| Compound | Symmetry | Case | Theory | Remark | Result |
|---|---|---|---|---|---|
| Mg2Zn2S3Se | P3m1 | under biaxial strain of +2.4% in the (10-10) plane, other dimensions fixed | BLYP+D3 | - | reciprocal of the direction-averaged inverse hole effective mass 0.624 m_e; E(ε) − E(0) 11.44 meV per atom; mean in-plane normal stress in the tension-positive convention 3.283 GPa |
| cubic perovskite CsTlCl3 | Fm-3m | uniaxial strain ε = +1.5% along [111] | DFT (LDA) | - | reciprocal of the direction-averaged inverse hole effective mass 0.475 m_e; E(ε) − E(0) 0.143 meV per atom; axial stress under uniaxial loading (tensile positive) 0.081 GPa |
| InS | Pnnm | +2.4% isotropic strain within the (100) plane | DFT-PBE | - | reciprocal of the direction-averaged inverse hole effective mass 0.557 m_e; E(ε) − E(0) 4.851 meV per atom; mean in-plane normal stress in the tension-positive convention 1.261 GPa |
| C3Si2 | R3m | +1% biaxial strain in the (0001) plane | DFT-r2SCAN | - | reciprocal of the direction-averaged inverse hole effective mass 0.596 m_e |
| GeSi4C5 | P3m1 | on the lattice of SnSi4C5 | DFT-PBEsol | - | reciprocal of the direction-averaged inverse hole effective mass 0.514 m_e |
| Pb3SnHf2O9 | P4/mmm | - | DFT-PBEsol | doubtful | reciprocal of the direction-averaged inverse hole effective mass 1.657 m_e |
| ZrPCl | P-4m2 | external pressure of 2 GPa | vdW-DF-cx | - | reciprocal of the direction-averaged inverse hole effective mass 0.938 m_e |
| GeSiO4 | Cmmm | uniaxial strain ε = +3% along [100] | DFT-r2SCAN | - | reciprocal of the direction-averaged inverse hole effective mass 1.323 m_e; E(ε) − E(0) 10.96 meV per atom; axial stress under uniaxial loading (tensile positive) 13.80 GPa |
| Si3N2O3 | Cmc21 | on the lattice of Ge3N2O3 | DFT (LDA) | doubtful | reciprocal of the direction-averaged inverse hole effective mass 1.026 m_e |
| SnC | P6_3mc | - | DFT-PBEsol | - | reciprocal of the direction-averaged inverse hole effective mass 0.221 m_e |
| LaLuNb2O8 | C2 | - | DFT-r2SCAN | - | reciprocal of the direction-averaged inverse hole effective mass 1.804 m_e |
| Sr6GaN5 | P6_3/mcm | - | r2SCAN+D3(BJ) | - | reciprocal of the direction-averaged inverse hole effective mass 2.047 m_e; VRH shear modulus G 32.24 GPa; E_Hill 83.64 GPa; stiffness matrix element C11 127.4 GPa; stiffness matrix element C12 50.93 GPa |